| Formula | Space group | Case | Method | Remark | Result |
|---|---|---|---|---|---|
| Mo2C | Pbcn | dissolved Al, rich limits set by the pure elements or spontaneous vacancies, ignoring other compounds | optB86b-vdW on r2SCAN geometries | the same calculation in r2SCAN missed its lab check | equilibrium E$_a$ for Mo-vacancy-assisted diffusion from the ground-state site, Mo-rich 5.27 eV; Q (V_Mo mechanism, equilibrium, C-rich, from the most stable site) 4.99 eV |
| tetragonal MoSi$_2$ | I4/mmm | Pt impurity, element-rich limits at μ$_i$ = μ$_i$(pure element) or where a vacancy formation energy reaches zero, other compounds neglected | r2SCAN | this method missed its lab check; may not be converged with the cell's size; this route is in doubt | equilibrium E$_a$ for Mo-vacancy-assisted diffusion from the ground-state site, Mo-rich 10.48 eV; Q (V_Si mechanism, equilibrium, Mo-rich, from the most stable site) 2.34 eV; Q (V_Mo mechanism, equilibrium, Si-rich, from the most stable site) 8.52 eV; equilibrium E$_a$ for Si-vacancy-assisted diffusion from the ground-state site, Si-rich 4.62 eV |
| MoC | P-6m2 | dissolved Al, rich limits set by the pure elements or spontaneous vacancies, ignoring other compounds | optB86b-vdW on r2SCAN geometries | the same calculation in r2SCAN missed its lab check | equilibrium E$_a$ for Mo-vacancy-assisted diffusion from the ground-state site, Mo-rich 8.34 eV; Q (V_Mo mechanism, equilibrium, C-rich, from the most stable site) 7.89 eV |
| MoN | Pnma | dissolved Al, rich limits set by the pure elements or spontaneous vacancies, ignoring other compounds | PBEsol on r2SCAN geometries | the same calculation in r2SCAN missed its lab check; the perfect host can distort, which makes this less sure; this route is in doubt | equilibrium E$_a$ for Mo-vacancy-assisted diffusion from the ground-state site, Mo-rich 3.77 eV; Q (V_Mo mechanism, equilibrium, N-rich, from the most stable site) 2.70 eV |